First-principles data

monoclinic ordered InP0.6As0.4 [C2/m, No. 12] by DFT-PBEsol -> density of states within about 0.4 eV of the Fermi energy 0.483 states/eV per atom
tetragonal Au3CuIn2 [P4mm, No. 99], Pb_In center (next to 6 Au and 4 Cu), 1 out of 8 by r2SCAN+SOC -> density of states within about 0.4 eV of the Fermi energy 0.310 states/eV per atom
cubic Pt8In15Fe [F-43m, No. 216] by revTPSS -> density of states within about 0.4 eV of the Fermi energy 0.465 states/eV per atom, spin polarization near the Fermi level -16.95 %, max. atomic spin moment ms 3.141 μ_B
trigonal NbW4Mo [P3m1, No. 156], V_W (q = 0) center (next to 8 W), 36-atom supercell by SOGGA -> density of states within about 0.4 eV of the Fermi energy 0.529 states/eV per atom
Sc2AgGa2 [C2/m] by r2SCAN+rVV10 -> density of states within about 0.4 eV of the Fermi energy 0.576 states/eV per atom
half-Heusler MgPdSb by DFT-PBEsol -> density of states within about 0.4 eV of the Fermi energy 0.396 states/eV per atom
rhombohedral ordered Hf0.75Ti0.25Al2 [R3m, No. 160], Zr_Hf center (next to 12 Al, 1 Hf and 3 Ti), 1 out of 12 by DFT-HSE06 -> density of states within about 0.4 eV of the Fermi energy 0.255 states/eV per atom
hexagonal Ti2Pd2InGa [P-6m2, No. 187], Ga_In (q = 0) center, 36-atom supercell by DFT-HSE06 -> density of states within about 0.4 eV of the Fermi energy 0.506 states/eV per atom
cubic MgScPtCu [F-43m, No. 216], Pt_Mg (q = 0) center, 32-atom supercell by DFT-HSE06 -> density of states within about 0.4 eV of the Fermi energy 0.450 states/eV per atom
tetragonal Mg9In2Al [P4/mmm, No. 123] by r2SCAN+SOC -> density of states within about 0.4 eV of the Fermi energy 0.382 states/eV per atom
tetragonal yttrium dicarbide, B_C center, 1 out of 16 by HISS -> density of states within about 0.4 eV of the Fermi energy 0.213 states/eV per atom
Nb6WPt [I4/mmm], neutral Nb-on-Pt antisite, 32-atom cell by MVS -> density of states within about 0.4 eV of the Fermi energy 0.782 states/eV per atom
rhombohedral MoAl5 [R-3c, No. 167], Zn_Mo center, 1 out of 8 by DFT-PBEsol -> density of states within about 0.4 eV of the Fermi energy 0.325 states/eV per atom
hexagonal Zr5AlSb3 [P63/mcm, No. 193], Si_Al center, 1 out of 4 by r2SCAN+SOC -> density of states within about 0.4 eV of the Fermi energy 0.422 states/eV per atom
HfNb2WC3 [R3m], Mo substituting for Nb (3-fold site), 1 in 14 by DFT-r2SCAN -> density of states within about 0.4 eV of the Fermi energy 0.308 states/eV per atom
trigonal TaWCo4 [P-3m1, No. 164] by AM05 -> density of states within about 0.4 eV of the Fermi energy 1.466 states/eV per atom
orthorhombic SrCoIrGe2 [F222, No. 22] by MS-PBEl -> density of states within about 0.4 eV of the Fermi energy 0.347 states/eV per atom
tetragonal YRh2GaSi [P4/nmm, No. 129], V_Y (q = 0) center, 30-atom supercell by r2SCAN+SOC -> density of states within about 0.4 eV of the Fermi energy 0.471 states/eV per atom
tetragonal ScNi2Zn [P4/mmm, No. 123], V_Ni (q = 0) center, 32-atom supercell by OFR2 -> density of states within about 0.4 eV of the Fermi energy 0.452 states/eV per atom
tetragonal NbW3 [P42/mmc, No. 131], Sn_Nb center, 1 out of 8 by DFT-r2SCAN -> density of states within about 0.4 eV of the Fermi energy 0.553 states/eV per atom
rhombohedral Ti4Zr2C5 [R-3m, No. 166], Zr_Ti (q = 0) center (site 1 of 2), 33-atom supercell by r2SCAN+D3(BJ)-ATM -> density of states within about 0.4 eV of the Fermi energy 0.452 states/eV per atom
monoclinic Ru2NiAgAl6 [C2, No. 5], Hg_Al center (site 4 of 6), 1 out of 18 by BEEF-vdW -> density of states within about 0.4 eV of the Fermi energy 0.255 states/eV per atom
γ-titanium monoaluminide, Rh_Ti center, 12.5% Rh-doped by DFT-HSE06 -> density of states within about 0.4 eV of the Fermi energy 0.571 states/eV per atom
orthorhombic NbCoP [Pnma, No. 62] by MS-PBEl -> density of states within about 0.4 eV of the Fermi energy 0.689 states/eV per atom